With HSE06 on r2SCAN geometries, we obtain for an O atom (neighbours Ga at 1.82 Å (which has 3 O), Ga at 1.89 Å (4 O), In at 2.11 Å (6 O); 2.33 Å from the defect) at an O vacancy (charge +1; the missing O was bonded to 1 In, 1 Ga and 2 Zn; nearest metals Ga at 1.8 Å, Zn at 2.1 Å, In at 2.3 Å, Zn at 2.7 Å and Ga at 3.5 Å) in amorphous InGaZnO4 (cooled at 270 K/ps) (remark: not checked against measurements; a learned potential made the glass; it may ionize in a larger cell; this form is never the stable one in HSE06) a ¹⁷O isotropic hfcc of -68.4 MHz, a ¹⁷O HFC tensor principal value of least magnitude of -60.9 MHz, an intermediate-magnitude principal value of the ¹⁷O hyperfine tensor of -61.6 MHz and a principal ¹⁷O HFCC (largest in magnitude) of -82.7 MHz.

With HSE06 on r2SCAN geometries, we obtain for an O atom (neighbours Ga at 1.85 Å (which has 5 O), Ga at 1.95 Å (5 O), Ga at 2.02 Å (5 O); H at 2.28 Å; 2.28 Å from the defect) at interstitial H (charge 0; as unbonded H; nearest metals Ga at 2.4 Å, Ga at 2.4 Å, Ga at 2.5 Å, Ga at 2.7 Å and Ga at 3.0 Å) in amorphous Ga2O3 (remark: a learned potential made the glass; this form is never the stable one in HSE06) a ¹⁷O isotropic hfcc of -26.1 MHz, a ¹⁷O HFC tensor principal value of least magnitude of -13.7 MHz, an intermediate-magnitude principal value of the ¹⁷O hyperfine tensor of -14.0 MHz and a principal ¹⁷O HFCC (largest in magnitude) of -50.8 MHz.